- In2Ga3Al3N8 [Pm], Mn substituting for Al (site 2 of 3), 1 in 6: GGA-PBEsol substitutional energy 3.3 eV
- Pb2SeTe [R-3m], (11-20) surface, 9.0 Å film: MACE-MPA-0 (machine-learned potential) surface energy γ 0.2 J/m^2
- inverse spinel Cd2SnO4 [Imma], oxygen-site phosphorus (next to 3 Cd and 1 Sn), 1 of 16 replaced: GGA-PBE substitutional energy 4.3 eV
- CuO [P42/mmc], neutral Cu vacancy, 32-atom cell: GGA-PBEsol density of states within about 0.4 eV of the Fermi energy 0.540 states/eV per atom